* Y3TiN4 (Cmmm): PBEsol (remark: without LO-TO splitting) highest Γ-point phonon frequency 627 1/cm
* Y6P3TeSe2 (C2/m): r2SCAN volume per atom 24.3 A^3/atom
* HgSe (Cmc21): HISS calculated energy band gap 0.21 eV [experiment: HgSe (F-43m): band gap 0.0 eV (zero-gap material)]
* Ta4Au (I4/m), under biaxial strain of +2% in the (110) plane: PBEsol volume per atom 17.8 A^3/atom
* TiHfWC3 (Imm2): PBEsol ΔEf -0.67 eV atom⁻¹
* SrLaPt2P2 (P-3m1): PBEsol compression modulus 105 GPa
* ZrZnSn2 (P4/mmm): r2SCAN (remark: without LO-TO splitting) highest Γ-point phonon frequency 181 1/cm
* Ruddlesden-Popper Ba2ZrO4 (I4/mmm), +2% uniaxial strain along [100], other dimensions held: PET-MAD-S 1.6 (machine-learned potential) E_strain 4.333 meV per atom, axial stress under uniaxial loading (tensile positive) 4.003 GPa
* GeSiO4 (P2221): MS1 calculated direct band gap 5.104 eV
* Sc3Rb2CuO6 (C2/m): SevenNet-l3i5 (machine-learned potential) ΔEf -2.43 eV atom⁻¹
* TiGeN2O (Cc): PBEsol (remark: without LO-TO splitting) highest Γ-point phonon frequency 875 1/cm
* BaCa3Te4 (P4/mmm): r2SCAN+D4 ΔEf -1.92 eV atom⁻¹
* Sc2SeS (R-3m): MACE-MPA-0 (machine-learned potential) compression modulus 82 GPa
* Pt2Si (I4/mmm), under biaxial strain of -1.2% in the (100) plane: PET-OMAD-S (machine-learned potential) lowest ω_opt(Γ) (< 0 if imaginary) 159.9 1/cm
* Sr4As2N (I4/mmm): PET-OMat-S (machine-learned potential) ΔEf -0.92 eV atom⁻¹
* zinc-blende SiGe (F-43m), +1.5% uniaxial strain along [110]: PBE0 calculated direct band gap 3.166 eV